Calculated properties

## thermal ALD of Cu on Cu(111) from Cu(hfac)(cod), then AlH3(N(CH3)3), doses: 10 Pa for 2 s then 100 Pa for 10 s, with 5 s purges, cod: 1,5-cyclooctadiene, hfac: hexafluoroacetylacetonate
a mean-field microkinetic model on optB88-vdW//rev-vdW-DF2 (worse than guessing on published processes) results
remark: this model missed its lab check; the precursor already loosens a ligand as it lands; the model has no sink for the precursor's carbon, so any that stays limits growth; the cycles deposit an excess of the co-reactant's metal, off the film's composition, with solid CuAl favoured; the co-reactant alone keeps depositing its own metal
net growth per cycle of copper at a deposition temperature of 100 °C: 8.3 atoms/nm²
net growth per cycle of copper at a deposition temperature of 200 °C: 8.3 atoms/nm²
net growth per cycle of copper at a deposition temperature of 300 °C: 8.6 atoms/nm²
net growth per cycle of copper at a deposition temperature of 400 °C: 6.0 atoms/nm²